YPSe (space group P21/m); r²SCAN; volume 21.3 Å³ per atom
InZnPd2Pt4Mg8 (space group P2/m); r²SCAN; volume 16.3 Å³ per atom
NiCu2V (space group I-4m2); r²SCAN; volume 11.7 Å³ per atom
AuAgCs2Br6 (space group I4/mmm); MACE-MPA-0 (machine-learned potential); volume 37.0 Å³ per atom
InGa5Te4S2 (space group Cm); MACE-MPA-0+D3(BJ) (machine-learned potential); volume 27.7 Å³ per atom
NpAsTe (space group P4/nmm); PBEsol; volume 23.8 Å³ per atom
half-Heusler LuPdBi (space group F-43m); PBEsol; volume 23.5 Å³ per atom
Ga5AlIn2P6Sb2 (space group Pm); PBEsol; volume 23.5 Å³ per atom
Ta3Cu2AuZn6 (space group Cmmm); SevenNet-0 (machine-learned potential) (remark: doubtful: it relaxed to a cell whose proportions differ from the given one's by over 8%); volume 15.3 Å³ per atom
ordered Hg0.5Zn0.5Te (space group I-42d); r²SCAN; volume 31.8 Å³ per atom
Hg2Zn3Se4Te (space group R3m); PBEsol; volume 26.0 Å³ per atom
InWO4 (space group P-3m1); r²SCAN; volume 18.3 Å³ per atom